Task: estimate the r²SCAN result for a Zn atom (bonded to 4 O at 1.92 to 2.09 Å) in low-density amorphous InGaZnO4 (5.53 g/cm³) (melt-quench model no. 3, without defects) (remark: such values missed their lab check; a learned potential made the glass).
Answer: ⁶⁷Zn NQCC (C_Q) 22.8 MHz and ηQ 0.49